Computed values

Crystal; Space group; Method; Remark; Result
ZrMo3B2C2; Amm2; the RPA on formation and cohesion (on r²SCAN's orbitals); from hcp Zr; compound formation energy from RPA total energies -0.50 eV atom⁻¹
T2-MgAl2C2; -; the RPA on formation and cohesion (on r²SCAN's orbitals); -; "compound formation energy from RPA total energies -0.27 eV atom⁻¹; E_coh (RPA) 4.67 eV atom⁻¹"